DFT results

Q: What does rev-vdW-DF2 give for PbGeSe2 in I41/amd?
A: The E_f is -0.37 eV atom⁻¹.

Q: What does DFT (r2SCAN) give for Zn3Mg4O7 in C2/m?
A: The E_f is -2.36 eV atom⁻¹.

Q: What does PET-OMAD-S (machine-learned potential) give for Li3YBi2 in P-3m1?
A: The E_f is -0.72 eV atom⁻¹.

Task: estimate the vdW-DF2 result for a 2D form of SnPbO2 in I-4m2 (layer count 1) (remark: doubtful: it includes the strain energy of another functional's geometry).
Answer: E_f -1.27 eV atom⁻¹

Q: What does DFT (PBE) give for Bi3Ga2In in I-4m2?
A: The E_f is 0.02 eV atom⁻¹.

Q: What does PW91 give for B20 CoSi in P213 (remark: doubtful: it includes the strain energy of another functional's geometry)?
A: The E_f is -0.55 eV atom⁻¹.
As measured, CoSi (P213) has a formation enthalpy of -100 kJ/mol (298 K).

Task: estimate the r²SCAN+SOC result for PtIrGeSi in Pmc21 (remark: doubtful: it includes the strain energy of another functional's geometry).
Answer: E_f -0.56 eV atom⁻¹

Task: estimate the MACE-MPA-0 (machine-learned potential) result for Sn2Ni3Ag2 in Cm.
Answer: E_f 0.02 eV atom⁻¹

Task: estimate the DFT (PBEsol) result for η-Ni3Ti in P63/mmc.
Answer: E_f -0.51 eV atom⁻¹
Experimentally, Ni3Ti (P63/mmc) has a formation enthalpy of -140.3 kJ/mol.

Q: What does PET-OMAD-S (machine-learned potential) give for Sn4Si4C5Ge3 in Pm?
A: The E_f is 0.45 eV atom⁻¹.

Q: What does rev-vdW-DF2 give for a sheet of AlBCO in P3m1 (1 layer)?
A: The E_f is -1.18 eV atom⁻¹.

Q: What does PET-MAD-S 1.6 (machine-learned potential) give for Cs2TeCl6 in Fm-3m?
A: The E_f is -1.55 eV atom⁻¹.